First-principles data

Within HSE06, CsNaHgF6 (space group P312) is found to have a calculated bandgap energy of 2.60 eV. Within r2SCAN+rVV10, monoclinic BiAgKCl6 (space group C2) is found to have a calculated bandgap energy of 0.65 eV. KPtF6 (space group R-3) was studied in HSE06, where its calculated bandgap energy equals 1.32 eV. Within HSE06, triclinic C10H14CoN4O8 (space group P-1) is found to have a calculated bandgap energy of 3.07 eV. L21 InZrPd2 was studied in r2SCAN, where its calculated bandgap energy equals 0.00 eV. When InZrPd2 (Fm-3m) is measured, the band gap is 0 eV (Heusler, a metal, no gap). Within HSE06, triclinic C14H14BrFO (space group P1) is found to have a calculated bandgap energy of 4.28 eV. orthorhombic UPb2S4 (space group Pbam) was studied in r2SCAN+rVV10, where its calculated bandgap energy equals 0.71 eV. orthorhombic Ga4Au2YSr (space group Amm2) was studied in r2SCAN, where its calculated bandgap energy equals 0.00 eV. monoclinic CrCoRbTe3 (space group P21/m) was studied in r2SCAN+rVV10, where its calculated bandgap energy equals 0.00 eV. Within r2SCAN, orthorhombic Cu10Ni2Y (space group Fmmm) is found to have a calculated bandgap energy of 0.00 eV. Within HSE06, tetragonal PdFeY2C (space group P4/mmm) is found to have a calculated bandgap energy of 0.00 eV. Within HSE06, trigonal Cu2MgP2 (space group P-3m1) is found to have a calculated bandgap energy of 0.00 eV. Within HSE06, trigonal NpTl2Br6 (space group P-31m) is found to have a calculated bandgap energy of 2.17 eV. Within HSE06, monoclinic UPb2S4I (space group C2/m) is found to have a calculated bandgap energy of 1.59 eV. Ce2AuP3 (space group Pnma) was studied in HSE06, where its calculated bandgap energy equals 0.00 eV. Within r2SCAN+rVV10, cubic ScKCs2At6 (space group Fm-3m) is found to have a calculated bandgap energy of 2.34 eV.